{"compound": "the reaction cyclo[BBB]* → BBB* on Ir(211)", "method": "RPBE//rev-vdW-DF2", "remark": "no saddle, as the path falls straight to the products; the top lies below the separated reactants or products", "barrier along the proposed path, relative to the adsorbed reactant [eV]": -0.01}
{"compound": "decomposition of adsorbed cyclic CH(SiI)CHCHCHCH to adsorbed cyclopentadienyl and adsorbed SiI on the silicon-terminated (011) surface of IrSi (axes ordered b < a < c)", "method": "rev-vdW-DF2", "remark": "this method missed its lab check; no saddle, as the path falls straight to the products; further bonds break past the saddle; the top lies below the separated reactants or products", "barrier along the proposed path, relative to the adsorbed reactant [eV]": 0.42}
{"compound": "reaction MoCp2Cl2* → Mo(cyclo[CCHCHCHCH])CpCl2* + H* on Mo(110)", "method": "RPBE//rev-vdW-DF2", "remark": "it probably has a faster way to split; no saddle, as the path falls straight to the products; further bonds break past the saddle", "barrier along the proposed path, relative to the adsorbed reactant [eV]": 0.20, "energy of the highest point on the proposed path relative to the gas-phase reactant [eV]": -0.72}
{"compound": "splitting of Al(CH3)Cl* into AlCl* + CH3* on the mixed aluminum/iridium-terminated IrAl(110) surface", "method": "optB88-vdW//rev-vdW-DF2", "remark": "the same calculation in rev-vdW-DF2 missed its lab check; no saddle was found on the path", "barrier along the proposed path, relative to the adsorbed reactant [eV]": 0.49}
{"compound": "reaction Mo(CO)6* → Mo(CO)5* + CO* on Si-terminated tetragonal MoSi2(112) precovered with 15.7 Si per nm²", "system": "1.65 nm² surface supercell", "method": "rev-vdW-DF2", "remark": "this method missed its lab check on clean surfaces' barriers; the surface itself rearranges; the layer rearranges into a lower form than its reference; the barrier may be far too high, as the path may not begin at the reactant's lowest pose; the search may have missed a lower arrangement of the layer; the layer is metastable; the barrier may be far too high, as the top wasn't joined to the reactant; no saddle, as the path falls straight to the products", "barrier along the proposed path, relative to the adsorbed reactant [eV]": 0.58, "height of the proposed path's energy maximum above the individually adsorbed products [eV]": 0.91}
{"compound": "the reaction SiBr3* → SiBr2* + Br* on Si-terminated ZrSi2(021) (axes c < a < b)", "method": "r2SCAN+rVV10//rev-vdW-DF2", "remark": "the same calculation in rev-vdW-DF2 missed its lab check; no saddle was found on the path", "barrier along the proposed path, relative to the adsorbed reactant [eV]": 0.28}
{"compound": "the reaction AlCpCl* → AlCl* + (Cp)* on Al-terminated RuAl(100)", "method": "rev-vdW-DF2", "remark": "this method missed its lab check; no saddle, and the path may rise further", "barrier along the proposed path, relative to the adsorbed reactant [eV]": 0.30}
{"compound": "Al(CH3)2Cl2(ads) → Al(CH3)2Cl(ads) + Cl(ads) on Al-terminated γ-TiAl(110)", "method": "rev-vdW-DF2", "remark": "this method missed its lab check; no saddle was found on the path", "barrier along the proposed path, relative to the adsorbed reactant [eV]": 0.48}
{"compound": "F atom transfer from adsorbed NbF3 to the Si-terminated NbSi2(10-12) surface, leaving NbF2*", "method": "r2SCAN+rVV10//rev-vdW-DF2", "remark": "the same calculation in rev-vdW-DF2 missed its lab check; the surface itself rearranges; no saddle, as the path falls straight to the products", "barrier along the proposed path, relative to the adsorbed reactant [eV]": 0.22}
{"compound": "the reaction Ni(cyclo[CCHCHCHCH])(Cp)* → Ni(Cp)* + cyclo[CCHCHCHCH]* on Ni(111)", "method": "RPBE//rev-vdW-DF2", "remark": "no saddle, and the path may rise further", "barrier along the proposed path, relative to the adsorbed reactant [eV]": 1.25}
{"compound": "the reaction Co(PF3)* → Co* + PF3* on Co(0001)", "method": "rev-vdW-DF2", "remark": "this method missed its lab check; a bond is so stretched that an adsorbate may be little more than its pieces; a ligand is bound by another atom than usual; no saddle, as the path falls straight to the products; the top lies below the separated reactants or products", "barrier along the proposed path, relative to the adsorbed reactant [eV]": -0.04}
{"compound": "reaction Co(cyclo[C(CHCH3)CHCHCHCH])(EtCp)* → Co(EtCp)* + cyclo[C(CHCH3)CHCHCHCH]* on Al/Co-terminated CoAl(110)", "method": "r2SCAN+rVV10//rev-vdW-DF2", "remark": "the same calculation in rev-vdW-DF2 missed its lab check; the energy of spin polarization is rev-vdW-DF2's; may be too high, as its change with spin is borrowed; no saddle, as the path falls straight to the products; the slab's lower magnetic state isn't used", "barrier along the proposed path, relative to the adsorbed reactant [eV]": 0.07}
{"compound": "the reaction SiClI3* → SiI3* + Cl* on Si-terminated TiSi(210) (axes b < c < a)", "method": "r2SCAN+rVV10//rev-vdW-DF2", "remark": "the same calculation in rev-vdW-DF2 missed its lab check; an adsorbate has partly split; an earlier saddle may be higher; it probably has a faster way to split; no saddle was found on the path", "barrier along the proposed path, relative to the adsorbed reactant [eV]": 0.19}
{"compound": "reaction AlH2(EtCp)* → AlH(EtCp)* + H* on Al/Ni-terminated NiAl(110)", "method": "RPBE//rev-vdW-DF2", "remark": "no saddle, as the path falls straight to the products", "barrier along the proposed path, relative to the adsorbed reactant [eV]": 0.11, "energy of the highest point on the proposed path relative to the gas-phase reactant [eV]": -1.13}
{"compound": "reaction Ru(Me-amd)* → Ru* + Me-amd* on Ru(10-15)", "system": "Me-amd: N,N'-dimethylacetamidinate", "method": "rev-vdW-DF2", "remark": "this method missed its lab check; no saddle was found on the path", "barrier along the proposed path, relative to the adsorbed reactant [eV]": 0.25}
{"compound": "Al(CH3)2Cl2* dissociation to Al(CH3)2Cl* + Cl* on the RhAl(110) surface exposing both Al and Rh", "method": "rev-vdW-DF2", "remark": "this method missed its lab check; no saddle was found on the path", "barrier along the proposed path, relative to the adsorbed reactant [eV]": 0.11}
{"compound": "reaction Ni(CH3N(CH2)CH2CH2N(CH3)CH3)Cl2* → NiCl2* + CH3N(CH2)CH2CH2N(CH3)CH3* on Ni/Si-terminated NiSi(111)", "method": "r2SCAN+rVV10//rev-vdW-DF2", "remark": "the same calculation in rev-vdW-DF2 missed its lab check; the barrier may be far too high, as the path may not begin at the reactant's lowest pose; no saddle, as the path falls straight to the products", "barrier along the proposed path, relative to the adsorbed reactant [eV]": 0.39}
{"compound": "MeCp–SiCl bond cleavage in adsorbed cyclo[C(CH3)(SiCl)CHCHCHCH] on Si-terminated PtSi(011) (both fragments adsorbed, axes b < a < c)", "method": "r2SCAN+rVV10//rev-vdW-DF2", "remark": "the same calculation in rev-vdW-DF2 missed its lab check; the surface itself rearranges; no saddle, as the path falls straight to the products", "barrier along the proposed path, relative to the adsorbed reactant [eV]": 0.88}
{"compound": "the reaction Si3H8* → SiH3SiHSiH3* + H* on Co/Si-terminated CoSi(100)", "method": "r2SCAN+rVV10//rev-vdW-DF2", "remark": "the same calculation in rev-vdW-DF2 missed its lab check; an adsorbate has partly split; it probably has a faster way to split; no saddle was found on the path; the slab's lower magnetic state isn't used", "barrier along the proposed path, relative to the adsorbed reactant [eV]": 0.31}
{"compound": "reaction Al(CH3CH(CH2)CH3)3* → Al(CH3CH(CH2)CH3)2* + CH3CH(CH2)CH3* on Al-terminated θ-CuAl2(001) precovered with 2.7 CH3CH(CH2)CH3 per nm²", "system": "1.83 nm² surface supercell", "method": "RPBE//rev-vdW-DF2", "remark": "the layer rearranges into a higher form than its reference, and a lower one may exist; it may split as it lands; the search may have missed a lower arrangement of the layer; no saddle, as the path falls straight to the products; the reactant is unbound in this method, so this means little", "barrier along the proposed path, relative to the adsorbed reactant [eV]": 0.30}
{"compound": "I atom transfer from adsorbed SiH2I to the Si-terminated NiSi2(111) surface, leaving SiH2*", "method": "rev-vdW-DF2", "remark": "this method missed its lab check; no saddle, as the path falls straight to the products", "barrier along the proposed path, relative to the adsorbed reactant [eV]": 0.41}
{"compound": "the reaction Al(CH3)2F* → Al(CH3)F* + CH3* on W(110)", "method": "optB88-vdW//rev-vdW-DF2", "remark": "the same calculation in rev-vdW-DF2 missed its lab check; a bond is so stretched that an adsorbate may be little more than its pieces; no saddle, as the path falls straight to the products; the top lies below the separated reactants or products", "barrier along the proposed path, relative to the adsorbed reactant [eV]": -0.15}
{"compound": "elementary step Al(C2H5)2* + * → Al(C2H5)* + C2H5* on Al-terminated Al3Ti(110)", "method": "RPBE//rev-vdW-DF2", "remark": "no saddle, as the path falls straight to the products", "barrier along the proposed path, relative to the adsorbed reactant [eV]": 0.09}
{"compound": "the reaction Rh(CH2CHCHCH2)(Cp)* → Rh(CH2CHCHCH2)* + (Cp)* on Rh(211)", "method": "RPBE//rev-vdW-DF2", "remark": "no saddle, and the path may rise further", "barrier along the proposed path, relative to the adsorbed reactant [eV]": 0.04, "energy of the highest point on the proposed path relative to the gas-phase reactant [eV]": -1.21}
{"compound": "SiBr2CH3* dissociation into SiBrCH3* and Br* on the Si-terminated C49-TiSi2(021) surface (a < c < b)", "method": "optB88-vdW//rev-vdW-DF2", "remark": "the same calculation in rev-vdW-DF2 missed its lab check; no saddle, as the path falls straight to the products", "barrier along the proposed path, relative to the adsorbed reactant [eV]": 0.40}
{"compound": "surface reaction Al(CH3CH(CH2)CH3)2Br(ads) → Al(CH3CH(CH2)CH3)2(ads) + Br(ads) on Al3Sc(111) with mixed Al/Sc termination", "method": "optB88-vdW//rev-vdW-DF2", "remark": "the same calculation in rev-vdW-DF2 missed its lab check; no saddle, as the path falls straight to the products", "barrier along the proposed path, relative to the adsorbed reactant [eV]": 0.05, "energy of the highest point on the proposed path relative to the gas-phase reactant [eV]": -1.99}
{"compound": "the reaction Co(CH3N(CH3)CH2CHN(CH3)CH3)Cl2* → CoCl2* + CH3N(CH3)CH2CHN(CH3)CH3* on Si-terminated CoSi2(111)", "method": "RPBE//rev-vdW-DF2", "remark": "a bond is so stretched that an adsorbate may be little more than its pieces; the barrier may be far too high, as the path may not begin at the reactant's lowest pose; no saddle was found on the path", "barrier along the proposed path, relative to the adsorbed reactant [eV]": 0.48}
{"compound": "the reaction SiHBr2* → SiHBr* + Br* on Si-terminated tetragonal WSi2(112)", "method": "r2SCAN+rVV10//rev-vdW-DF2", "remark": "the same calculation in rev-vdW-DF2 missed its lab check; no saddle, as the path falls straight to the products; the top lies below the separated reactants or products", "barrier along the proposed path, relative to the adsorbed reactant [eV]": -0.06}
{"compound": "decomposition SiH2CH2CHCH2* → SiHCH2CHCH2* + H* over MnP-structured RhSi (011), Si termination, axes b < a < c", "method": "r2SCAN+rVV10//rev-vdW-DF2", "remark": "the same calculation in rev-vdW-DF2 missed its lab check; no saddle was found on the path", "barrier along the proposed path, relative to the adsorbed reactant [eV]": 0.47}
{"compound": "elementary step Ta(CH3O)5* + * → Ta(CH3O)4* + CH3O* on Al-terminated Al3Ta(110)", "method": "RPBE//rev-vdW-DF2", "remark": "no saddle, as the path falls straight to the products", "barrier along the proposed path, relative to the adsorbed reactant [eV]": 0.75, "energy of the highest point on the proposed path relative to the gas-phase reactant [eV]": -0.62}
{"compound": "dissociation of SiIN(CH3)2* into SiN(CH3)2* and I* on the Si-terminated HfSi(210) surface (lattice parameters b < c < a)", "method": "optB88-vdW//rev-vdW-DF2", "remark": "the same calculation in rev-vdW-DF2 missed its lab check; no saddle was found on the path", "barrier along the proposed path, relative to the adsorbed reactant [eV]": 0.13}